We ran r2SCAN+rVV10 shifted to the HSE06 gap on NpO2I (space group P21/m) and found that its calculated onset–gap separation (E_onset − E_gap) is 0.13 eV, its absorption threshold for vertical transitions at α = 10 μm⁻¹ is 2.14 eV, its direct optical absorption coefficient α at λ = 589 nm is 8.7 per μm and its ideal solar cell efficiency η (thickness L = 0.5 μm, direct absorption) is 26.1 %. When monoclinic SrSnSe2 (space group P21/m, monoclinic) is calculated with r2SCAN+rVV10 shifted to the HSE06 gap, the calculated onset–gap separation (E_onset − E_gap) is 0.03 eV, the absorption threshold for vertical transitions at α = 10 μm⁻¹ is 1.73 eV, the direct optical absorption coefficient α at λ = 589 nm is 19 per μm and the ideal solar cell efficiency η (thickness L = 0.5 μm, direct absorption) is 29.5 %. When triclinic TlCdFe2Cl8 (space group P1, triclinic) is calculated with r2SCAN+U+rVV10 shifted to the HSE06 gap, the calculated onset–gap separation (E_onset − E_gap) is 1.17 eV, the absorption threshold for vertical transitions at α = 10 μm⁻¹ is 3.68 eV, the direct optical absorption coefficient α at λ = 589 nm is 0.00 per μm and the ideal solar cell efficiency η (thickness L = 0.5 μm, direct absorption) is 4.5 %. When monoclinic NaCo(SO4)2 (space group C2/m, monoclinic) is calculated with r2SCAN+U shifted to the HSE06 gap, the calculated onset–gap separation (E_onset − E_gap) is 0.15 eV, the absorption threshold for vertical transitions at α = 10 μm⁻¹ is 2.58 eV, the direct optical absorption coefficient α at λ = 589 nm is 0.00 per μm and the ideal solar cell efficiency η (thickness L = 0.5 μm, direct absorption) is 14.1 %.